ordered Zr0.5Ti0.5Si [Pmn2_1]
functional: SevenNet-0 (machine-learned potential)
remark: without LO-TO splitting
top optical phonon: 371 cm-1

AlInO4Zn(11-20) surface [R3m], 8.2 Å thick layer
functional: PBE
mean distance to the nearest neighbour: 1.924 Å
distance between the film's outermost nuclei: 6.855 Å
shortest distance between two atoms: 1.783 Å

AsGa3NP(0 1 0) surface [Cm], 3.7 Å thick layer
functional: PBEsol
ionization energy: 5.60 eV

ordered Sb2Se1.5Te1.5 [Cm], free-standing 2D crystal, 1L nanosheet
functional: LDA
remark: doubtful
ionization energy: 5.42 eV